* an isolated pair of neutral Al and Tl atoms, lowest electronic state found, head-on collision, by centre-of-mass energy: scalar-relativistic ωB97M-V (remark: not checked against measurements; lacks spin-orbit coupling, which matters here) r_min at 1 eV 2.025 Å, r_min at 3 eV 1.871 Å, r_min at 10 eV 1.620 Å, r_min at 30 eV 1.351 Å, r_min at 100 eV 1.064 Å
* single gas-phase pair of neutral Kr and Rh atoms, lowest electronic state found, head-on collision, by centre-of-mass energy: scalar-relativistic MP2 (remark: not checked against measurements) r_min at 1 eV 2.032 Å, r_min at 3 eV 1.868 Å, r_min at 10 eV 1.638 Å, r_min at 30 eV 1.400 Å, r_min at 100 eV 1.133 Å, r_min at 300 eV 0.901 Å
* single gas-phase pair of neutral Br and Zr atoms, lowest electronic state found, head-on collision, by centre-of-mass energy: scalar-relativistic ωB97M-V (remark: not checked against measurements) r_min at 1000 eV 0.628 Å, r_min at 3000 eV 0.4494 Å
* single gas-phase pair of neutral B and Te atoms, lowest electronic state found, head-on collision, by centre-of-mass energy: scalar-relativistic r²SCAN (remark: not checked against measurements) r_min at 1000 eV 0.4066 Å, r_min at 3000 eV 0.2561 Å
* an isolated pair of neutral Cr and Rb atoms, lowest electronic state found, head-on collision, by centre-of-mass energy: scalar-relativistic r²SCAN (remark: not checked against measurements) r_min at 1000 eV 0.570 Å, r_min at 3000 eV 0.393 Å
* single gas-phase pair of neutral Ge and Sn atoms, lowest electronic state found, head-on collision, by centre-of-mass energy: scalar-relativistic r²SCAN (remark: not checked against measurements) r_min at 1000 eV 0.647 Å, r_min at 3000 eV 0.4626 Å
* single gas-phase pair of neutral Na and Sr atoms, lowest electronic state found, head-on collision, by centre-of-mass energy: scalar-relativistic ωB97M-V (remark: not checked against measurements) r_min at 1000 eV 0.4775 Å, r_min at 3000 eV 0.3112 Å
* single gas-phase pair of neutral O and Ni atoms, lowest electronic state found, head-on collision, by centre-of-mass energy: scalar-relativistic r²SCAN (remark: not checked against measurements) r_min at 1000 eV 0.3827 Å, r_min at 3000 eV 0.2392 Å
* an isolated pair of neutral Zn and Se atoms, lowest electronic state found, head-on collision, by centre-of-mass energy: scalar-relativistic MP2 (remark: not checked against measurements) r_min at 1 eV 1.751 Å, r_min at 3 eV 1.652 Å, r_min at 10 eV 1.472 Å, r_min at 30 eV 1.256 Å, r_min at 100 eV 1.005 Å, r_min at 300 eV 0.799 Å
* single gas-phase pair of neutral Co and Pd atoms, lowest electronic state found, head-on collision, by centre-of-mass energy: scalar-relativistic LDA (remark: not checked against measurements) r_min at 1 eV 1.653 Å, r_min at 3 eV 1.588 Å, r_min at 10 eV 1.450 Å, r_min at 30 eV 1.266 Å, r_min at 100 eV 1.030 Å, r_min at 300 eV 0.811 Å
* single gas-phase pair of neutral Ti and Ni atoms, lowest electronic state found, head-on collision, by centre-of-mass energy: scalar-relativistic Hartree-Fock (remark: not checked against measurements) r_min at 10 eV 1.520 Å, r_min at 30 eV 1.180 Å, r_min at 100 eV 0.916 Å, r_min at 300 eV 0.701 Å, r_min at 1000 eV 0.512 Å, r_min at 3000 eV 0.3494 Å
* single gas-phase pair of neutral Br and In atoms, lowest electronic state found, head-on collision, by centre-of-mass energy: scalar-relativistic LDA (remark: not checked against measurements) r_min at 1000 eV 0.666 Å, r_min at 3000 eV 0.4711 Å
* single gas-phase pair of neutral He and Cr atoms, lowest electronic state found, head-on collision, by centre-of-mass energy: scalar-relativistic ωB97M-V (remark: not checked against measurements) r_min at 1000 eV 0.2157 Å, r_min at 3000 eV 0.1133 Å
* single gas-phase pair of neutral P and La atoms, lowest electronic state found, head-on collision, by centre-of-mass energy: scalar-relativistic r²SCAN (remark: not checked against measurements; r2SCAN's free La atom has a configuration that isn't the lowest in CCSD(T)) r_min at 1 eV 1.828 Å, r_min at 3 eV 1.761 Å, r_min at 10 eV 1.611 Å, r_min at 30 eV 1.397 Å, r_min at 100 eV 1.113 Å
* an isolated pair of neutral Rb and Ba atoms, lowest electronic state found, head-on collision, by centre-of-mass energy: scalar-relativistic CCSD(T) (remark: not checked against measurements; less sure, as one determinant describes the pair poorly) r_min at 3000 eV 0.4955 Å
* single gas-phase pair of neutral Ne and S atoms, lowest electronic state found, head-on collision, by centre-of-mass energy: scalar-relativistic PBE0 (remark: not checked against measurements) r_min at 1000 eV 0.358 Å, r_min at 3000 eV 0.220 Å
* single gas-phase pair of neutral Mo and Rh atoms, lowest electronic state found, head-on collision, by centre-of-mass energy: scalar-relativistic MP2 (remark: not checked against measurements; less sure, as one determinant describes the pair poorly) r_min at 300 eV 0.907 Å
* single gas-phase pair of neutral Mn and Br atoms, lowest electronic state found, head-on collision, by centre-of-mass energy: scalar-relativistic CCSD(T) (remark: not checked against measurements) r_min at 30 eV 1.294 Å, r_min at 300 eV 0.796 Å, r_min at 1000 eV 0.561 Å
* single gas-phase pair of neutral Tc and Lu atoms, lowest electronic state found, head-on collision, by centre-of-mass energy: scalar-relativistic PBE0 (remark: not checked against measurements) r_min at 1000 eV 0.702 Å, r_min at 3000 eV 0.520 Å
* single gas-phase pair of neutral K and Sc atoms, lowest electronic state found, head-on collision, by centre-of-mass energy: scalar-relativistic CCSD(T) (remark: not checked against measurements) r_min at 1 eV 2.507 Å, r_min at 3 eV 2.038 Å, r_min at 10 eV 1.648 Å, r_min at 30 eV 1.318 Å, r_min at 100 eV 0.971 Å, r_min at 300 eV 0.723 Å
* single gas-phase pair of neutral Ru and Cd atoms, lowest electronic state found, head-on collision, by centre-of-mass energy: scalar-relativistic PBE0 (remark: not checked against measurements) r_min at 1000 eV 0.700 Å, r_min at 3000 eV 0.502 Å
* single gas-phase pair of neutral N and Rh atoms, lowest electronic state found, head-on collision, by centre-of-mass energy: scalar-relativistic ωB97M-V (remark: not checked against measurements) r_min at 1 eV 1.292 Å, r_min at 3 eV 1.244 Å, r_min at 10 eV 1.139 Å, r_min at 30 eV 0.994 Å, r_min at 100 eV 0.805 Å, r_min at 300 eV 0.628 Å
* single gas-phase pair of neutral Re and Hg atoms, lowest electronic state found, head-on collision, by centre-of-mass energy: scalar-relativistic CCSD(T) (remark: not checked against measurements; lacks spin-orbit coupling, which matters here) r_min at 1 eV 2.438 Å, r_min at 3 eV 2.180 Å, r_min at 100 eV 1.277 Å
* an isolated pair of neutral Mg and Y atoms, lowest electronic state found, head-on collision, by centre-of-mass energy: scalar-relativistic MP2 (remark: not checked against measurements; less sure, as one determinant describes the pair poorly) r_min at 1 eV 2.636 Å, r_min at 3 eV 2.140 Å, r_min at 10 eV 1.680 Å
* single gas-phase pair of neutral Rb and W atoms, lowest electronic state found, head-on collision, by centre-of-mass energy: scalar-relativistic MP2 (remark: not checked against measurements; lacks spin-orbit coupling, which matters here; less sure, as one determinant describes the pair poorly) r_min at 1 eV 2.327 Å
* single gas-phase pair of neutral Na and Mn atoms, lowest electronic state found, head-on collision, by centre-of-mass energy: scalar-relativistic ωB97M-V (remark: not checked against measurements) r_min at 1000 eV 0.4136 Å, r_min at 3000 eV 0.2656 Å
* single gas-phase pair of neutral Na and Rb atoms, lowest electronic state found, head-on collision, by centre-of-mass energy: scalar-relativistic PBE0 (remark: not checked against measurements) r_min at 1000 eV 0.4725 Å, r_min at 3000 eV 0.3086 Å
* isolated system of two neutral lanthanum atoms, lowest electronic state found, head-on collision, by centre-of-mass energy: scalar-relativistic PBE0 (remark: not checked against measurements) r_min at 1000 eV 0.747 Å, r_min at 3000 eV 0.538 Å
* isolated system of two neutral technetium atoms, lowest electronic state found, head-on collision, by centre-of-mass energy: scalar-relativistic CCSD(T) (remark: not checked against measurements) r_min at 1 eV 1.630 Å, r_min at 30 eV 1.323 Å, r_min at 100 eV 1.111 Å, r_min at 300 eV 0.904 Å, r_min at 1000 eV 0.679 Å, r_min at 3000 eV 0.4814 Å
* single gas-phase pair of neutral B and Tl atoms, lowest electronic state found, head-on collision, by centre-of-mass energy: scalar-relativistic r²SCAN (remark: not checked against measurements; lacks spin-orbit coupling, which matters here) r_min at 1 eV 1.669 Å, r_min at 3 eV 1.562 Å, r_min at 10 eV 1.364 Å, r_min at 30 eV 1.130 Å, r_min at 100 eV 0.865 Å
* single gas-phase pair of neutral He and Fe atoms, lowest electronic state found, head-on collision, by centre-of-mass energy: scalar-relativistic LDA (remark: not checked against measurements) r_min at 1 eV 1.460 Å, r_min at 3 eV 1.178 Å, r_min at 10 eV 0.957 Å, r_min at 30 eV 0.752 Å, r_min at 100 eV 0.529 Å, r_min at 300 eV 0.3625 Å
* single gas-phase pair of neutral As and Lu atoms, lowest electronic state found, head-on collision, by centre-of-mass energy: scalar-relativistic Hartree-Fock (remark: not checked against measurements) r_min at 1 eV 2.054 Å, r_min at 3 eV 1.946 Å, r_min at 10 eV 1.707 Å, r_min at 30 eV 1.434 Å, r_min at 100 eV 1.141 Å, r_min at 300 eV 0.895 Å